Calculated properties

Hg1 S1 Se1 Zn1 in P3m1 by Stillinger-Weber (force field) → volume per atom 24.0 Å³ per atom
Al1 In1 N4 Sc2 in Pmm2 by rev-vdW-DF2 → CBM effective mass 0.54 m_e
LiInF4 in Pbcn, (010) surface, 5.9 Å film by PBEsol+D3 → ionization potential 9.15 eV
In2 S1 Se2, sheet by r2SCAN → computed widest band gap in the vicinity of the Fermi level 1.310 eV, computed highest occupied to lowest unoccupied eigenvalue gap 1.310 eV
B1 LiCl, (110) surface plane, 5.4 Å thin film by MS2 (remark: doubtful: it includes the strain energy of another functional's geometry) → surface energy per unit area 0.42 J m-2
Pb5SSe2Te2 in R3m, (11-20) surface, 8.8 Å film by RPBE → ionization potential 4.61 eV
ZrNbCN in R3m, neutral Zr-on-Nb antisite, 28-atom cell by LAK → electronic density of states near the Fermi level (within about 0.4 eV) 0.294 states/eV per atom
Al1 Co1 Ni1 Ti1 in P4mm, (110) surface plane, 6.2 Å thin film by r2SCAN → electronic density of states near the Fermi level (within about 0.2 eV) 0.654 states/eV per atom
Al4 As1 O16 P3 in I-4 by PBEsol (remark: doubtful: it includes the strain energy of another functional's geometry) → mixing energy relative to AlAsO4 and AlPO4 in the I-4 structure 2.098 meV/atom
Ga1 In3 O6 in R3, neutral vacancy on the In sublattice (site 2 of 3), calculated in a cell of 40 atoms by PBE → total spin moment per cell 2.997 μ_B, maximum atom-resolved spin moment 0.432 μ_B
calcite-type CrBO3 by MS2 → maximum atom-resolved spin moment 2.857 μ_B
Mg1 O1, (110) surface plane, 6.0 Å thin film by revTPSS → surface energy per unit area 2.32 J m-2 [observed: Mg1 O1 (Fm-3m): mean surface energy = 1 J/m² (298 K, in vacuum or inert gas)]
Co1 F4 Li1 in P2_1/c, (010) surface plane, 7.2 Å thin film by PBE (remark: not the ground state; doubtful) → surface energy per unit area 0.25 J m-2
C49 HfSi2 in Cmcm, neutral H interstitial, 30-atom cell by PBEsol → electronic density of states near the Fermi level (within about 0.4 eV) 0.283 states/eV per atom
Ba10InAl10Bi in Pmm2, Y substituting for Ba (next to 6 Al, 7 Ba, 2 Bi and 1 In), 5% Y by r2SCAN+rVV10 → electronic density of states near the Fermi level (within about 0.4 eV) 0.461 states/eV per atom
Cd1 Li2 P2 Zn1 in P-4m2, Sn atom occupying a P lattice site, 12.5% Sn doping by PBE+D3 (remark: doubtful) → total spin moment per cell 0.001 μ_B, maximum atom-resolved spin moment 0.000 μ_B